| compound | case | theory | remark | result |
|---|---|---|---|---|
| the gas-phase dissociative ionization e⁻ + CF3O → COF2 + F⁺ + 2 e⁻ | parent molecule: trifluoromethoxy radical | r²SCAN-D4//ωB97X-D3(BJ) | not checked against measurements | thermochemical onset at 0 K 18.75 eV |
| AlN(0001) with a mixed 3:1 NH₂:NH₃ termination, one group on every top Al atom | reaction N-H* + Hf(OiPr)4 → N-Hf(OiPr)3* + iPrOH (Hf(OiPr)4 = tetraisopropoxohafnium), 1.00 nm² cell | rev-vdW-DF2//r²SCAN+rVV10 | not checked against measurements; the polar slab has an unscreened field | E(adsorbed products) − E(separated reactants) -1.28 eV; overall reaction energy, separated reactants to separated products -0.91 eV; product desorption energy 0.37 eV |
| a single Cu adatom on one layer of pseudomorphic Cu on Rh(111) | - | DFT (PBEsol) | the added element's arrangement is assumed | adatom–Cu bond length (shortest) at the most stable site 2.34 Å; zad − z_top(clean) at the lowest-energy site 1.70 Å; Bader charge q in the most favorable site 0.00 e; absolute Hirshfeld spin moment of the adatom at its most stable site 0.00 μB; ΔE_hcp-fcc 0.027 eV |
| tetragonal (P42/nmc) HfO2 with Ba on 3.12% of the cation sites and Nb on 6.25% of the cation sites | stress-free, one quasi-random Hf29Nb2BaO64 cell | r²SCAN+rVV10 | the tetragonal cell is distorted, and is tetragonal only on average | theoretical density 10.104 g/cc; effective polar phonon frequency 252 cm^-1 |